At the ωB97X-D3(BJ) level, the gas-phase formation of SiH<sub>2</sub>(CH<sub>3</sub>)<sub>2</sub> and CH<sub>4</sub> from SiH(CH<sub>3</sub>)<sub>3</sub> and H<sub>2</sub> by protonolysis shows a new Si–H bond length in the first product of 1.49 angstrom, a Si–H Mayer bond order in the first product (new bond) of 0.95, a q<sub>Hirshfeld</sub>(Si) in product 1 of 0.34 e, a H-C distance (new bond, second product) of 1.10 angstrom and a Mayer bond order between the newly bonded H and C atoms in the second product of 1.00.

According to RPBE, niobium trialuminide in I4/mmm (D0₂₂-type, [1-10] shear on (110), only the resolved shear stress nonzero) (remark: past the first instability in r2SCAN) has a shear component of the Cauchy stress at an imposed shear strain of 19.1% of 10.8 GPa, a shear component of the Cauchy stress at an imposed shear strain of 21% of 10.5 GPa and a shear component of the Cauchy stress at an imposed shear strain of 24.5% of 8.77 GPa.

At the LAK on r²SCAN geometries level, an In atom (bonded to 5 O at 2.09 to 2.23 Å) (the lower in coupling of 2 such) in amorphous In<sub>2</sub>O<sub>3</sub> (defect-free, melt-quenched sample 7) (remark: such values missed their lab check, which had only other elements; a learned potential made the glass) shows a ¹¹⁵In NQCC (C_Q) of -168 MHz.

At the r2SCAN level, an In atom (bonded to 6 O; 3.21 Å from the defect) at an O vacancy with one H 2.2 Å away (charge -1; as H on metal; the missing O was bonded to 2 In and 1 Ga; the metals nearest to the vacant site are In at 1.4 Å, In at 1.9 Å, Ga at 2.9 Å, Zn at 3.0 Å and Ga at 3.1 Å) in low-density amorphous InGaZnO<sub>4</sub> (5.53 g/cm³) (remark: not checked against measurements; a learned potential made the glass; it may ionize in a larger cell; metals trap two of the electrons, and in HSE06 such forms are almost never as stable as charge +1; without the cell's charged background, about 0.2 eV higher per unit of positive charge; with the core hole its sign may differ) shows an initial-state In 1s core-level shift (CLS) from the mean In binding energy in the defect-free film of -0.17 eV and a change in the atom's initial-state In 1s binding energy on introducing the defect of -0.07 eV.